{"formula": "Ba1 O2 Sr1", "sg": "P4/mmm, #123", "xc": "DFT-PBEsol", "unit-cell edge length a [Å]": 3.790, "unit-cell parameter c [Å]": 5.354, "D_calc [g/cc]": 5.547, "average nearest-neighbor distance [Å]": 2.677, "minimum distance between any two atoms [Å]": 2.677}
{"formula": "Mg1 O1(001) slab", "sg": "Fm-3m, #225", "case": "film 12.6 angstroms in thickness", "xc": "DFT-PBEsol", "γ_surf [J m⁻²]": 1.03, "measured": "surface energy = 1.2 J/m² (rock-salt, (001) face)"}
{"formula": "Pb2 S1 Se1", "sg": "P3m1, #156", "xc": "TPSS", "remark": "doubtful: it includes the strain energy of another functional's geometry", "formation energy per atom [eV per atom]": -0.53}
{"formula": "Hf1 N2 Zr1", "sg": "P4/nmm, #129", "case": "point defect Cl_N (next to 5 Hf and 1 Zr), 1 of 16 replaced", "xc": "DFT-PBEsol", "substitution energy [eV]": 4.78}
{"formula": "In1 Pd2 Sb1", "sg": "Pmn2₁, #31", "xc": "DFT-PBEsol", "calculated VBM–CBM gap [eV]": 0.00}
{"formula": "Bi2 O2 Se1(101) slab", "sg": "I4/mmm, #139", "case": "film 3.7 angstroms in thickness", "xc": "DFT-PBE", "average nearest-neighbor distance [Å]": 2.300, "geometric slab thickness excluding atomic radii [Å]": 1.988, "minimum distance between any two atoms [Å]": 2.132}
{"formula": "As4 S3 Se3", "case": "ultrathin sheet", "xc": "revTPSS", "directionally averaged hole effective mass (harmonic mean) [m_e]": 0.513}
{"formula": "Al1 O3 Y1", "sg": "R3, #146", "case": "point defect P_O (next to 2 Al), 8.33% P doping", "xc": "DFT-PBE", "unit-cell edge length a [Å]": 5.262, "unit-cell parameter c [Å]": 16.21, "average nearest-neighbor distance at the 2-coordinate dopant site [Å]": 2.606, "ΔV/V (per-atom volumes) [%]": 4.839}
{"formula": "PdSe2", "sg": "Pa-3", "case": "Br substituting for Se, 1 in 16", "xc": "DFT-r2SCAN", "unit-cell edge length a [Å]": 6.247, "average nearest-neighbor distance at the 4-coordinate dopant site [Å]": 2.777, "ΔV/V (per-atom volumes) [%]": 0.450}
{"formula": "Ga2 S1 Se1", "sg": "P-3m1, #164", "case": "ultrathin sheet, 4-layer-thick film", "xc": "r²SCAN+rVV10", "E_vac − E_VBM [eV]": 5.63}
{"formula": "Ag", "case": "(0001) film, about 14 Å thick, with Ti for the outermost Ag", "xc": "DFT-PBE", "electron work function [eV]": 4.38}
{"formula": "α-PtO₂", "sg": "P-3m1, #164", "case": "ultrathin sheet, 4-layer-thick film", "xc": "HSE06@PBE", "E_vac − E_VBM [eV]": 8.03}
{"formula": "Ni1 O1(110) slab", "sg": "Fm-3m, #225", "case": "film 5.8 angstroms in thickness", "xc": "DFT-PBEsol", "remark": "not the ground state", "calculated VBM–CBM gap [eV]": 0.00, "measured": "bulk Ni1 O1 (rock salt, Fm-3m): band gap = 3.7 eV"}
{"formula": "Au", "case": "slab cut parallel to the (111) plane, approximately 13 Å thick", "xc": "DFT-PBEsol", "electron work function [eV]": 5.06}
{"formula": "HfZrO4", "sg": "Pmmn", "case": "(010) surface, 3.6 Å film", "xc": "DFT-PBE", "calculated minimum vertical band gap [eV]": 3.783}
{"formula": "Br1 K1 N1 O8 Rb1", "sg": "F222, #22", "xc": "DFT-PBE", "average volume per atom [Å^3/atom]": 17.4}
{"formula": "wurtzite GaAs(11-20) slab", "case": "film 10.2 angstroms in thickness", "xc": "RPBE", "E_vac − E_VBM [eV]": 4.94, "measured": "GaAs (F-43m): ionisation energy = 5.5 eV (photoemission threshold)"}
{"formula": "Ir1 Ni1 Si2 Ti2", "sg": "P2₁/m, #11", "xc": "DFT-PBE", "mean Ir–neighbor distance (4 nearest neighbors) [Å]": 2.432}
{"formula": "Ge1 Te4 Zr1", "sg": "Cmc2₁, #36", "case": "ultrathin sheet, 2-layer-thick film", "xc": "vdW-DF2", "conduction-band effective mass [m_e]": 0.38}
{"formula": "Ga8Te2Se5S", "sg": "P3m1", "case": "Br substituting for Te (site 2 of 2), 25% Br", "xc": "r²SCAN+D3(BJ)", "calculated occupied-unoccupied gap [eV]": 0.000}
{"formula": "Mo3 S4 Se4 W1", "sg": "Cm, #8", "case": "point defect Vac_Se⁰ (site 2 of 4), 24-atom supercell", "xc": "PBE+D3(BJ)", "average nearest-neighbor outward relaxation at the defect site [Å]": -0.061, "largest displacement of a host atom [Å]": 0.081}
{"formula": "Sn2GeSeTe2", "sg": "P3m1", "xc": "DFT-PBEsol", "remark": "doubtful: the gap is so narrow that the bands may be inverted", "directionally averaged hole effective mass (harmonic mean) [m_e]": 0.255}
{"formula": "Sb4SeS3I4", "sg": "Pm", "xc": "r²SCAN+rVV10", "remark": "doubtful: it includes the strain energy of another functional's geometry", "formation energy per atom [eV per atom]": -0.52}
{"formula": "CSi3", "sg": "R3m", "case": "(11-20) surface, 5.1 Å film", "xc": "DFT-PBE", "DOS within ~0.2 eV of EF [states/eV per atom]": 0.385}